DFT results

r2SCAN meta-GGA run on magnesium tungsten nitride (Mg3WN4) [No. 31] finished: bulk modulus = 130 GPa
r2SCAN meta-GGA run on CuNbO3F [No. 2] finished: bulk modulus = 94 GPa
r2SCAN meta-GGA run on magnesium pyrovanadate [No. 12] finished: bulk modulus = 114 GPa
r2SCAN meta-GGA run on RuIr [P-6m2] finished: bulk modulus = 361 GPa
r2SCAN meta-GGA run on titanium iron antimonide (Ti5Fe4Sb4) [No. 160] finished: bulk modulus = 105 GPa
r2SCAN meta-GGA run on scandium iron silicide (ScFeSi2) [No. 64] finished: bulk modulus = 137 GPa
r2SCAN meta-GGA run on La-Rh-In compound LaRhIn [No. 189], non-spin-polarized finished: bulk modulus = 91 GPa
r2SCAN meta-GGA run on YIn3Se6 [R3] finished: bulk modulus = 65 GPa
r2SCAN meta-GGA run on titanium tin oxide (TiSnO4) [No. 65] finished: bulk modulus = 221 GPa
r2SCAN+rVV10 run on Ga2AlPSe3 [No. 8] finished: bulk modulus = 52 GPa
r2SCAN meta-GGA run on chalcopyrite TlCuS2 [No. 122] finished: bulk modulus = 64 GPa
r2SCAN meta-GGA run on manganese titanium oxide (Mn2TiO6) [No. 162] finished: bulk modulus = 247 GPa
r2SCAN meta-GGA run on potassium uranium oxide (KUO3) [No. 221] finished: bulk modulus = 145 GPa
r2SCAN+rVV10 run on mercury zinc telluride (Hg2ZnTe3) [No. 9] finished: bulk modulus = 46 GPa
r2SCAN meta-GGA run on thallium copper sulfide (TlCu3S2) [No. 12] finished: bulk modulus = 50 GPa
r2SCAN+rVV10 run on strontium phosphinate [No. 15] finished: bulk modulus = 23 GPa
r2SCAN meta-GGA run on tantalum iron germanide (Ta2Fe3Ge) [No. 194] finished: bulk modulus = 192 GPa
r2SCAN meta-GGA run on cubic Sc3In finished: bulk modulus = 66 GPa
r2SCAN meta-GGA run on Fe-Al-Sn compound FeAl6Sn2 [No. 189] finished: bulk modulus = 75 GPa
r2SCAN meta-GGA run on LaRu2Ge2 [I4/mmm] finished: bulk modulus = 124 GPa
r2SCAN+rVV10 run on cotunnite-type barium bromochloride finished: bulk modulus = 22 GPa
r2SCAN meta-GGA run on chalcopyrite cadmium silicon diarsenide finished: bulk modulus = 68 GPa
r2SCAN meta-GGA run on GeSeS [No. 14] finished: bulk modulus = 12 GPa
r2SCAN meta-GGA run on ScNbN2 [R-3m] finished: bulk modulus = 270 GPa